Simulation summary

α-cristobalite SiO2(101) with 4.9 Q³ silanols/nm², N atom (in C2H9N2Si; bonded to 2 C and Si; accepting an H bond from O) of the adsorbed product of the step O-SiH(NMe2)2* + NH3 → O-SiH(NH2)(NMe2)* + HNMe2 (earlier: SiH(NMe2)3 binds at O-H and loses NMe2 as HNMe2), coverage 0.61 per nm²
functional: PBEsol ΔSCF on r²SCAN+rVV10 geometries
remark: not checked against measurements; the product may have lower forms
N 1s core-level shift relative to N bonded to 2 C and Si in gas-phase SiH(NMe2)3: 0.62 eV